Simulation summary

Within PBEsol ΔSCF on r2SCAN+rVV10 geometries, a surface Hf atom (bonded to 6 O, and to N of the adsorbate; 1.7 Å below the adsorbate-free surface's top heavy atom; one of 2 alike) beside intact adsorbed Hf(NMe2)4 on hydroxylated (-111) surface of monoclinic HfO2 with 2.3 terminal and 2.3 bridging OH groups per nm² (at a coverage of 0.76/nm²) (remark: its lab check passed, but had no case like this; at best metastable, as a reacted form is lower; less sure for a transition metal in a compound) is found to have an EB(Hf 4f7/2) − EB(substrate Hf 4f7/2) of -0.06 eV.